First-principles data

formula & symmetry & functional & density [g/cm³] & energy above competing phases [meV/atom] & cohesive energy [eV/atom] & states at Fermi level [per eV per atom] \\
\hline
Mn7Mg8Li31N28 & P1 & r²SCAN & 2.67 & 23 & 3.66 & 0.07 \\